According to r2SCAN+rVV10, amorphous Si0.58La0.16Ti0.15B0.11O1.86 (remark: a learned potential made the glass) has a mass per unit volume of 3.19 g cm⁻³. According to a learned potential, amorphous Te0.45As0.4Sb0.15 has a mass per unit volume of 5.534 g cm⁻³, a number density (ρN) of 31.545 atoms/nm³ and a ⟨CN⟩ of 2.812. According to r2SCAN+rVV10, amorphous As29Ge15Se56 (remark: a learned potential made the glass) has a density (d) of 4.283 g cm⁻³, an E-modulus of 15.682 GPa, a CN_avg of 2.593, an avg. bond length of 2.416 angstrom and a formation energy E_f of -0.101 eV atom⁻¹. According to r2SCAN+rVV10, amorphous Ge32S38Te18Se12 (remark: a learned potential made the glass) has a mass per unit volume of 3.73 g cm⁻³. At the r2SCAN+rVV10 level, amorphous Zn0.51Ga0.26Mg0.23O1.13 (remark: a learned potential made the glass) shows a density (d) of 4.865 g cm⁻³, an E-modulus of 102.817 GPa, a ⟨CN_cation⟩ of 4.284, an avg. bond length of 1.960 angstrom and a formation energy E_f of -1.967 eV atom⁻¹. At the a learned potential level, amorphous Al0.56Y0.34Si0.1O1.55 shows a mass per unit volume of 3.758 g cm⁻³, a number density (ρN) of 79.105 atoms/nm³ and a ⟨CN_cation⟩ of 5.095. According to r2SCAN+rVV10, amorphous In81Ge19 oxide (remark: a learned potential made the glass) has a density (d) of 6.567 g cm⁻³, an E-modulus of 103.033 GPa, a ⟨CN_cation⟩ of 5.603, an avg. bond length of 2.116 angstrom and a formation energy E_f of -1.789 eV atom⁻¹. According to r2SCAN+rVV10, amorphous Hf0.56Si0.26La0.18O1.91 (remark: a learned potential made the glass) has a mass per unit volume of 6.99 g cm⁻³. According to r2SCAN+rVV10, amorphous Ti0.62Ge0.27Zr0.11Ox (remark: a learned potential made the glass) has a mass per unit volume of 4.26 g cm⁻³. At the DFT-r2SCAN level, Zr0.79Al0.21 glass (remark: a learned potential made the glass) shows a density (d) of 5.926 g cm⁻³, a CN_avg of 12.14, an avg. bond length of 3.133 angstrom and a formation energy E_f of -0.104 eV atom⁻¹. According to r2SCAN+rVV10, amorphous In0.57Zn0.29Al0.14O1.35 (remark: a learned potential made the glass) has a mass per unit volume of 6.16 g cm⁻³. According to a learned potential, amorphous Te0.622Se0.218Si0.1As0.06 has a mass per unit volume of 4.951 g cm⁻³, a number density (ρN) of 28.706 atoms/nm³ and a ⟨CN⟩ of 2.443. According to r2SCAN+rVV10, amorphous Zr0.51Al0.37La0.12O1.75 (remark: a learned potential made the glass) has a mass per unit volume of 4.84 g cm⁻³. According to r2SCAN+rVV10, amorphous Al56Hf29La15 oxynitride with 13% N (remark: a learned potential made the glass) has a mass per unit volume of 5.90 g cm⁻³. At the r2SCAN+rVV10 level, amorphous Hf67Ba18La15 oxide (remark: a learned potential made the glass) shows a density (d) of 7.905 g cm⁻³, an E-modulus of 93.585 GPa, a ⟨CN_cation⟩ of 6.418, an avg. bond length of 2.297 angstrom and a formation energy E_f of -3.669 eV atom⁻¹. According to DFT-r2SCAN, W0.78Ti0.22 glass (remark: a learned potential made the glass) has a density (d) of 15.492 g cm⁻³, a CN_avg of 12.797, an avg. bond length of 2.887 angstrom and a formation energy E_f of 0.300 eV atom⁻¹.